Calculated properties

At the DFT (r2SCAN) level, Sr2Zr3O8 (C2/m) shows a magnetic moment per atom of 0.0 Bohr magnetons per atom.
At the r2SCAN+rVV10 level, BaSn3O4 (P21/c) shows a magnetic moment per atom of 0.0 Bohr magnetons per atom.
According to DFT (r2SCAN), LiTmCu4 (F-43m) (remark: 4f moments left out) has a magnetic moment per atom of 0.0 Bohr magnetons per atom.
According to hybrid DFT (HSE06), zinc-blende MgSe (F-43m) has a magnetic moment per atom of 0.0 Bohr magnetons per atom.